Simulation summary

At the HSE06 level, Hf3C2 in P-3m1 (same cell size and shape as Sc3C2) (remark: without LO-TO splitting) shows a maximum zone-center phonon frequency (no LO-TO splitting) of 556 cm^-1.

At the PET-OMAD-S (machine-learned potential) level, ZrIrSb in F-43m (remark: without LO-TO splitting) shows a maximum zone-center phonon frequency (no LO-TO splitting) of 197 cm^-1.

According to HSE06, Cs3Au2Br in Immm (pressurized to 2 GPa) (remark: without LO-TO splitting) has a maximum zone-center phonon frequency (no LO-TO splitting) of 95 cm^-1.

At the r2SCAN level, Ti5VNiPd in Pmm2 ((100) in-plane biaxial strain of +1.5%) (remark: without LO-TO splitting) shows a maximum zone-center phonon frequency (no LO-TO splitting) of 315 cm^-1.

At the HSE12 level, K3ScCl6 in R-3 (remark: without LO-TO splitting) shows a maximum zone-center phonon frequency (no LO-TO splitting) of 287 cm^-1.

At the PET-OMAD-S (machine-learned potential) level, In5P3As2 in I-4m2 (remark: without LO-TO splitting) shows a maximum zone-center phonon frequency (no LO-TO splitting) of 318 cm^-1.

At the PBEsol level, BaCu2O3 in Cmmm (remark: without LO-TO splitting) shows a maximum zone-center phonon frequency (no LO-TO splitting) of 613 cm^-1.

According to PET-OMAD-S (machine-learned potential), BeZn2STe2 in P63mc (remark: without LO-TO splitting) has a maximum zone-center phonon frequency (no LO-TO splitting) of 568 cm^-1.